First-principles data

r²SCAN molecular dynamics predicts that a lattice W atom given an initial recoil energy in WSe2 (2H polytype, bonded to 6 Se, 150-atom cell at 0 K, at r2SCAN+rVV10's lattice, kicked about 3° off the line of one of its bonds, towards that neighbour, 3° from pointing at a bonded neighbour, 131° from the c axis, on a line that passes 0.1 Å from the Se atom 2.5 Å ahead) has a highest kinetic energy reached by any atom except the primary knock-on atom after a recoil of 6.91 eV of 3.1 eV, a highest kinetic energy reached by any atom except the primary knock-on atom after a recoil of 9.95 eV of 4.9 eV, a highest kinetic energy reached by any atom except the primary knock-on atom after a recoil of 11.9 eV of 6.1 eV, a highest kinetic energy reached by any atom except the primary knock-on atom after a recoil of 14.3 eV of 7.6 eV, a highest kinetic energy reached by any atom except the primary knock-on atom after a recoil of 15.7 eV of 8.5 eV and a highest kinetic energy reached by any atom except the primary knock-on atom after a recoil of 17.2 eV of 9.6 eV.